{"compound": "InGaZnO4 (amorphous, low density, 5.24 g/cm³)", "system": "O atom (bonded to 1 In and 3 Zn; 3.44 Å from the defect) at an O vacancy (charge 0; the missing O was bonded to 2 Ga and 1 Zn; nearest metals Zn at 1.4 Å, Ga at 1.7 Å, Ga at 2.8 Å, Ga at 3.6 Å and In at 3.7 Å)", "method": "HSE06 on r2SCAN geometries", "remark": "such values missed their lab check; a learned potential made the glass", "oxygen-17 quadrupolar coupling C_Q [MHz]": 1.81}